At the r2SCAN+rVV10 level, Sr(ClO2)2 (strontium chlorite) (space group Ccce, #68) shows a hole DOS mass mdh of 5.4 m0, an effective DOS Nv (T = 300 K) of 3.2e+20 cm^-3 and an energy offset between the first and second valence bands of 0.00 eV. At the r2SCAN+U+rVV10 level, FeHfCl6 (space group C2/c, #15) shows a hole DOS mass mdh of 14 m0, an effective DOS Nv (T = 300 K) of 1.3e+21 cm^-3 and a splitting between the top valence band and the next same-spin band of 0.68 eV. At the r2SCAN+rVV10 level, SrSn2I6 (space group C2/m, #12) shows a hole DOS mass mdh of 3.9 m0, an effective DOS Nv (T = 300 K) of 1.9e+20 cm^-3 and an energy offset between the first and second valence bands of 0.01 eV. According to r2SCAN+rVV10, Sn2Cl3F (space group C2/m, #12) has a hole DOS mass mdh of 5.0 m0, an effective DOS Nv (T = 300 K) of 2.8e+20 cm^-3 and an energy offset between the first and second valence bands of 0.02 eV. At the DFT (r2SCAN) level, Pb2HgO2BrCl (space group Cm, #8) shows a hole DOS mass mdh of 1.1 m0, an effective DOS Nv (T = 300 K) of 2.8e+19 cm^-3 and an energy offset between the first and second valence bands of 0.61 eV. At the r2SCAN+rVV10 level, TlCl4 (space group C2/m, #12) shows a hole DOS mass mdh of 10 m0, an effective DOS Nv (T = 300 K) of 7.9e+20 cm^-3 and an energy offset between the first and second valence bands of 0.03 eV. At the r2SCAN+rVV10 level, Bi2AlS4Br (space group C2/m, #12) shows a hole DOS mass mdh of 1.7 m0, an effective DOS Nv (T = 300 K) of 5.4e+19 cm^-3 and an energy offset between the first and second valence bands of 0.24 eV. At the r2SCAN+rVV10 level, RuOCl2 (space group Immm, #71) shows a hole DOS mass mdh of 6.9 m0, an effective DOS Nv (T = 300 K) of 4.6e+20 cm^-3 and a splitting between the top valence band and the next same-spin band of 0.00 eV.